DFT results

When a (110) film of Sr3MgIn2 (about 9 Å thick, with Sn for the outermost In) is calculated with SOGGA, the density of states within about 0.2 eV of the Fermi level is 0.629 states/eV per atom.
We ran HSE06 hybrid DFT on Ni1 Pd1 V2 [Cmmm] and found that its density of states within about 0.4 eV of the Fermi level is 0.613 states/eV per atom.
When the (110) face of Ag1 Pt1 Sc1 Zn1 [F-43m] (9.0 Å thick layer) is calculated with r2SCAN meta-GGA (remark: doubtful), the density of states within about 0.2 eV of the Fermi level is 0.446 states/eV per atom.
We ran LDA+U on Ca1 Co1 F5 [C2/c] (remark: not the ground state) and found that its largest spin moment on one atom is 3.193 μB.